Simulation summary

| formula | symmetry | theory | result |
|---|---|---|---|
| Mn8CoGa | Pc, #7 | DFT-r2SCAN | formation energy -0.1 eV/atom |
| K3Ag2AuBi2 | C2/m, #12 | r2SCAN+rVV10 | shear modulus 12 GPa; Young's modulus 31 GPa |